When an In atom (neighbours O at 2.08, 2.12, 2.14, 2.17 and 2.26 Å; nearest metal Zn at 2.92 Å; 2.4 Å from the defect) at an O vacancy (charge +2; the missing O was bonded to 4 In; nearest metals In at 2.1 Å, In at 2.4 Å, In at 2.4 Å, In at 2.7 Å and In at 3.6 Å) in amorphous 10:1:1 indium-gallium-zinc oxide is calculated with r²SCAN (remark: not checked against measurements; a learned potential made the glass; without the cell's charged background, about 0.2 eV higher per unit of positive charge; with the core hole its sign may differ), the initial-state ΔBE(In 1s) vs. the In mean in the defect-free film is 0.23 eV and the initial-state In 1s core-level binding energy shift relative to the same atom in the defect-free structure is 0.65 eV. We ran r²SCAN on an In atom (bonded to 6 O; 3.12 Å from the defect) at an O vacancy holding one H (charge +1; as H on metal; the missing O was bonded to 2 In, 1 Ga and 1 Zn; nearest metals Ga at 1.9 Å, Zn at 2.1 Å, In at 2.3 Å, In at 2.7 Å and In at 3.2 Å) in amorphous In-Ga-Zn oxide (In:Ga:Zn = 3:2:1) (remark: not checked against measurements; a learned potential made the glass; without the cell's charged background, about 0.2 eV higher per unit of positive charge; with the core hole its sign may differ) and found that its initial-state ΔBE(In 1s) vs. the In mean in the defect-free film is 0.69 eV and its initial-state In 1s core-level binding energy shift relative to the same atom in the defect-free structure is 0.10 eV. We ran r²SCAN on an In atom (bonded to 4 O and 1 H; to 5 O without the defect; 1.91 Å from the defect) at interstitial H (charge -1; as H on metal; nearest metals In at 1.8 Å, In at 1.9 Å, In at 3.0 Å, In at 3.4 Å and Zn at 3.7 Å) in amorphous oxide of In and Zn in the atomic ratio 2:1 (remark: not checked against measurements; a learned potential made the glass; usually not the lowest form at this charge; includes a lasting rearrangement of the glass; without the cell's charged background, about 0.2 eV higher per unit of positive charge; with the core hole its sign may differ) and found that its initial-state ΔBE(In 1s) vs. the In mean in the defect-free film is 0.05 eV and its initial-state In 1s core-level binding energy shift relative to the same atom in the defect-free structure is 0.29 eV. We ran r²SCAN on an In atom (neighbours O at 2.17, 2.17, 2.20, 2.21, 2.22 and 2.30 Å; nearest metal Ga at 3.09 Å) in amorphous oxide of In and Ga in the atomic ratio 1:1 (pristine structure from quench run 8) (remark: not checked against measurements; a learned potential made the glass) and found that its initial-state ΔBE(In 1s) vs. the In mean in the defect-free film is -0.17 eV. We ran r²SCAN on an In atom (neighbours O at 2.06, 2.10, 2.12, 2.15 and 2.33 Å; nearest metal Ga at 2.94 Å) in amorphous In-Ga oxide (In:Ga = 1:5) (defect-free, quenched sample 7) (remark: not checked against measurements; a learned potential made the glass) and found that its initial-state ΔBE(In 1s) vs. the In mean in the defect-free film is 0.12 eV. When an In atom (bonded to 5 O; 3.64 Å from the defect) at an O vacancy (charge 0; the missing O was bonded to 4 In; nearest metals In at 1.8 Å, In at 2.0 Å, In at 2.4 Å, In at 2.7 Å and In at 3.6 Å) in amorphous 4:1:1 indium-gallium-zinc oxide is calculated with r²SCAN (remark: not checked against measurements; a learned potential made the glass; it may ionize in a larger cell; with the core hole its sign may differ), the initial-state ΔBE(In 1s) vs. the In mean in the defect-free film is 0.55 eV and the initial-state In 1s core-level binding energy shift relative to the same atom in the defect-free structure is 0.02 eV. We ran r²SCAN on an In atom (bonded to 5 O and 1 H; to 6 O without the defect; 2.04 Å from the defect) at an O vacancy holding one H (charge +1; as H on metal; the missing O was bonded to 2 In and 2 Zn; nearest metals Zn at 2.0 Å, In at 2.2 Å, Zn at 2.3 Å, In at 2.4 Å and In at 2.8 Å) in amorphous oxide of In and Zn in the atomic ratio 1:5 (remark: not checked against measurements; a learned potential made the glass; without the cell's charged background, about 0.2 eV higher per unit of positive charge; with the core hole its sign may differ) and found that its initial-state ΔBE(In 1s) vs. the In mean in the defect-free film is 0.19 eV and its initial-state In 1s core-level binding energy shift relative to the same atom in the defect-free structure is 0.37 eV. When an In atom (bonded to 6 O; 3.46 Å from the defect) at interstitial H (charge -1; as H on metal; nearest metals In at 1.7 Å, In at 2.5 Å, In at 3.1 Å, In at 3.3 Å and In at 3.4 Å) in amorphous oxide of In and Zn in the atomic ratio 5:1 is calculated with r²SCAN (remark: not checked against measurements; a learned potential made the glass; usually not the lowest form at this charge; includes a lasting rearrangement of the glass; without the cell's charged background, about 0.2 eV higher per unit of positive charge; with the core hole its sign may differ), the initial-state ΔBE(In 1s) vs. the In mean in the defect-free film is -0.10 eV and the initial-state In 1s core-level binding energy shift relative to the same atom in the defect-free structure is 0.00 eV. We ran r²SCAN on an In atom (bonded to 6 O; 3.75 Å from the defect) at an O vacancy holding two H (charge 0; as two H on metals; the missing O was bonded to 2 In and 2 Zn; nearest metals Zn at 2.0 Å, In at 2.1 Å, Zn at 2.5 Å, In at 2.7 Å and In at 3.4 Å) in amorphous oxide of In and Zn in the atomic ratio 1:1 (remark: not checked against measurements; a learned potential made the glass; the structure isn't a minimum in HSE06; with the core hole its sign may differ) and found that its initial-state ΔBE(In 1s) vs. the In mean in the defect-free film is 0.26 eV and its initial-state In 1s core-level binding energy shift relative to the same atom in the defect-free structure is 0.03 eV. We ran r²SCAN on an In atom (bonded to 6 O; to 5 O without the defect; 3.71 Å from the defect) at an O vacancy holding one H (charge -1; as H on metal; the missing O was bonded to 2 In and 1 Ga; nearest metals In at 2.0 Å, Ga at 2.2 Å, In at 2.3 Å, In at 3.4 Å and Ga at 3.6 Å) in amorphous 3:1:1 indium-gallium-zinc oxide (remark: not checked against measurements; a learned potential made the glass; metals trap two of the electrons, and in HSE06 such forms are almost never as stable as charge +1; without the cell's charged background, about 0.2 eV higher per unit of positive charge; with the core hole its sign may differ) and found that its initial-state ΔBE(In 1s) vs. the In mean in the defect-free film is -0.10 eV and its initial-state In 1s core-level binding energy shift relative to the same atom in the defect-free structure is -0.26 eV. When an In atom (neighbours O at 2.12, 2.12, 2.15, 2.20, 2.23 and 2.38 Å; nearest metal Ga at 3.07 Å; 2.59 Å from the defect) at interstitial H (charge +1; as a hydroxyl; nearest metals Ga at 2.4 Å, Ga at 2.5 Å, In at 2.6 Å, Ga at 2.9 Å and In at 3.3 Å) in amorphous oxide of In and Ga in the atomic ratio 1:2 is calculated with r²SCAN (remark: not checked against measurements; a learned potential made the glass; includes a lasting rearrangement of the glass; without the cell's charged background, about 0.2 eV higher per unit of positive charge; with the core hole its sign may differ), the initial-state ΔBE(In 1s) vs. the In mean in the defect-free film is -0.24 eV and the initial-state In 1s core-level binding energy shift relative to the same atom in the defect-free structure is -0.76 eV. We ran r²SCAN on an In atom (bonded to 5 O; 3.21 Å from the defect) at an O vacancy holding one H (charge -1; as H on metal; the missing O was bonded to 2 In and 1 Ga; nearest metals Ga at 1.9 Å, In at 2.1 Å, In at 2.3 Å, In at 3.2 Å and Ga at 3.3 Å) in amorphous In-Ga oxide (In:Ga = 2:1) (remark: not checked against measurements; a learned potential made the glass; metals trap two of the electrons, and in HSE06 such forms are almost never as stable as charge +1; without the cell's charged background, about 0.2 eV higher per unit of positive charge; with the core hole its sign may differ) and found that its initial-state ΔBE(In 1s) vs. the In mean in the defect-free film is -0.12 eV and its initial-state In 1s core-level binding energy shift relative to the same atom in the defect-free structure is -0.38 eV.